First-principles data

formula & case & functional & remark & result \\
\hline
Cl-adsorbed ZrN(100) (θ = 19.1 Cl/nm², initially adsorbate-free surface) & 0.84 nm^2 surface supercell & r2SCAN+rVV10 & a rebuilt layer, which a real surface needn't reach; from a provisional projection; its electronic state is in doubt; the slab may be too thin & bond-averaged Cl–Zr ICOHP for added Cl with 4-fold Zr coordination and at least one bonded Zr more than 0.6 Å above it -1.73 eV; ICOBI_avg(Cl–Zr) for introduced Cl bound to 4 Zr (the highest of them more than 0.6 Å above that Cl) 0.24 \\
HCl-exposed hydroxylated m-ZrO₂(-111) (starting surface 4.5 bridging OH/nm², HCl uptake 3.0 per nm²) & 1.33 nm^2 surface supercell & r2SCAN+rVV10 & a rebuilt layer, which a real surface needn't reach; from a provisional projection & ICOHP(Cl-Zr), mean for added Cl bonded to 1 Zr -3.06 eV; ICOBI-derived mean bond order of Cl–Zr bonds formed by added Cl having 1 Zr in the first coordination shell 0.49 \\